Simulation summary

| crystal | system | method | remark | thermodynamically stable charge state with E<sub>F</sub> at the valence band maximum of amorphous InGaZnO<sub>4</sub> [e] |
|---|---|---|---|---|
| V_O with SH added, near the amorphous Al<sub>2</sub>O<sub>3</sub>/amorphous InGaZnO<sub>4</sub> interface | depth in a-Al<sub>2</sub>O<sub>3</sub> = 0.6 Å, relative to interface 1 | HISS | one site in one model; shallow levels aren't counted; the passivant doesn't stay bonded at the defect; the defect moves or rebonds away from this site; includes a wider rearrangement of the stack; a more oxidized form may be more stable; its depth differs with its charge | 5 |